rev-vdW-DF2//r2SCAN+rVV10 predicts that the etch step CH3F(g) → CH (on 2 Al and 2 Ru) + F (on 1 Al) + 2 H (each on 1 Al and 2 Ru) (CH3F breaking its C-F bond) on RuAl(110) at zero adsorbate coverage (simulation cell with a 1.00 nm² cross-section parallel to the surface) (remark: not checked against measurements; its electronic state is in doubt; other bonds change too; r2SCAN+rVV10's magnetism here may be an artefact; the saddle may be that of another motion) has a reaction barrier with respect to the adsorbed reactant of 0.51 eV, an energy of the TS referenced to the separated reactants of 0.25 eV, an activation energy of the reverse reaction of 2.77 eV and a largest cumulative energy rise between any state and a later one on the reaction pathway of 0.51 eV.

r2SCAN+rVV10 gives the reaction SiH2Cl2(g) → SiH2Cl* + Cl* (dissociative adsorption; SiH2Cl goes to the P atom and Cl to the Ge atom) at the two atoms of one dimer (bare Ge and bare P) on otherwise hydrogen-terminated Ge(001) 2x1 surface (cell cross-section 2.56 nm² parallel to the surface) (remark: this method missed its lab check on barriers) an activation energy with respect to the adsorbed reactant of 0.42 eV, an apparent barrier referenced to separated reactants of 0.03 eV, an activation energy of the reverse reaction of 0.36 eV and a max(E<sub>j</sub> − E<sub>i</sub>) over all states i and later states j of the reaction path of 0.42 eV.